- Pt5PdCu6 intermetallic (space group P2/m), (001) surface plane, 6.5 Å thick layer: MACE-MPA-0 (machine-learned potential) surface energy per unit area 1.34 J/m²
- GaAl3As3Sb (space group P3m1), (11-20) surface, 10.2 Å film: TPSS (remark: doubtful: it includes the strain energy of another functional's geometry) surface energy per unit area 0.50 J/m²
- LaAs2 (space group P21/c), (001) surface, 20.3 Å film: rSCAN (remark: doubtful: it includes the strain energy of another functional's geometry) surface energy per unit area 1.00 J/m²
- cadmium telluride (CdTe) (space group Pnma), (001) surface plane, 7.7 Å thick layer: PBEsol (remark: doubtful: the cells may differ in a second way, such as a distortion that only some of them made, so their differences needn't come from the stated change) surface energy per unit area 0.12 J/m²
- Ba2La4Sb3O2 (space group I4/mmm), (101) surface, 14.5 Å film: r2SCAN surface energy per unit area 0.75 J/m²
- CoNi2Zn (space group R-3m), (11-20) surface, 5.0 Å film: MACE-MPA-0 (machine-learned potential) surface energy per unit area 1.98 J/m²
- Na2CN2 (space group C2/m), (010) surface, 19.8 Å film: r2SCAN+rVV10 (remark: doubtful: it includes the strain energy of another functional's geometry) surface energy per unit area 0.44 J/m²
- BaZrNb2O8 (space group P-3m1), (10-10) surface, 5.1 Å film: PBEsol surface energy per unit area 1.67 J/m²
- Sc2ZnGa intermetallic (space group Fm-3m), (110) surface plane, 4.7 Å thick layer: HSE06 (remark: doubtful: it includes the strain energy of another functional's geometry) surface energy per unit area 1.41 J/m²
- BaPt4Si4 (space group I4/m), (100) surface, 12.7 Å film: r2SCAN surface energy per unit area 1.27 J/m²
- RhAsP (space group P21/c), (110) surface, 8.0 Å film: PET-OMAD-S (machine-learned potential) surface energy per unit area 1.63 J/m²
- IrGeSe (space group P2_1), (001) surface plane, 14.2 Å thick layer: HSE12s (remark: doubtful: it includes the strain energy of another functional's geometry) surface energy per unit area 1.06 J/m²
- NaAlPo2 (space group I4/mcm), (101) surface plane, 5.3 Å thick layer: mBEEF (remark: doubtful: it includes the strain energy of another functional's geometry) surface energy per unit area 0.13 J/m²
- Cr2SbTe6 (space group P-31m), (11-20) surface plane, 14.0 Å thick layer: PBEsol (remark: not the ground state) surface energy per unit area 0.52 J/m²
- Cu2SiS3 (space group Fdd2), (010) surface, 5.5 Å film: r2SCAN+D3(BJ)-ATM (remark: doubtful: it includes the strain energy of another functional's geometry) surface energy per unit area 0.59 J/m²
- CaAg2TeSe4 (space group Imma), (110) surface plane, 11.3 Å thick layer: r2SCAN+rVV10 (remark: doubtful: it includes the strain energy of another functional's geometry) surface energy per unit area 0.42 J/m²
- Cd2HgS2Se (space group Imm2), (010) surface, 6.3 Å film: PBEsol surface energy per unit area 0.36 J/m²
- RbAgO2 (space group Cmcm), (100) surface, 7.0 Å film: r2SCAN+rVV10 surface energy per unit area 0.31 J/m²
- cadmium tin mercury selenide (CdSnHg2Se4) (space group Pmn2_1), (010) surface plane, 15.0 Å thick layer: HSE06 surface energy per unit area 0.11 J/m²
- hafnium ruthenium silicide (HfRuSi) (space group Pnma), (010) surface plane, 6.1 Å thick layer: r2SCAN+SOC surface energy per unit area 2.62 J/m²
- BaAgZn2 (space group R3m), (11-20) surface, 9.0 Å film: PET-OMAD-S (machine-learned potential) surface energy per unit area 0.64 J/m²
- Ru2Co3Ni intermetallic (space group P3m1), (11-20) surface plane, 5.2 Å thick layer: PET-OMat-S (machine-learned potential) surface energy per unit area 2.60 J/m²
- BaPtBi3 (space group Pmn21), (010) surface, 19.6 Å film: r2SCAN+D3(BJ) surface energy per unit area 0.46 J/m²
- RbPS3 (space group Immm), (110) surface, 5.4 Å film: r2SCAN+D3(BJ) surface energy per unit area 0.17 J/m²
- Cu2Al3 (space group P-3m1), (11-20) surface, 4.1 Å film: EAM (force field) surface energy per unit area 1.09 J/m²
- lanthanum bismuth telluride (La2BiTe) (space group I4_1/amd), (110) surface plane, 9.2 Å thick layer: WC (remark: doubtful: it includes the strain energy of another functional's geometry) surface energy per unit area 0.86 J/m²
- Mg3MnO4 (space group I4/mmm), (100) surface, 10.6 Å film: BEEF-vdW (remark: not the ground state; doubtful: it includes the strain energy of another functional's geometry) surface energy per unit area 0.77 J/m²
- Pt5Ag4 intermetallic (space group I4/mmm), (110) surface plane, 12.0 Å thick layer: SevenNet-0 (machine-learned potential) surface energy per unit area 1.32 J/m²
- Y3Co intermetallic (space group Pnma), (001) surface plane, 9.3 Å thick layer: PBEsol surface energy per unit area 1.23 J/m²
- ordered Ta0.5Nb0.5W (space group P4/mmm), (110) surface plane, 9.1 Å thick layer: r2SCAN+SOC surface energy per unit area 2.96 J/m²
- Ag4Cu intermetallic (space group P4/nmm), (001) surface plane, 19.1 Å thick layer: r2SCAN+D3(BJ) surface energy per unit area 1.41 J/m²
- ordered In0.5Al0.5Te (space group R3m), (11-20) surface plane, 4.1 Å thick layer: r2SCAN surface energy per unit area 0.05 J/m²